Simulation summary

Formula & Symmetry & Method & E_form [eV per atom] \\
\hline
Sc3IrAg2 & Cmmm & r²SCAN & -0.6 \\
Ti₂Ta₂In & I4/mmm & r²SCAN & -0.2 \\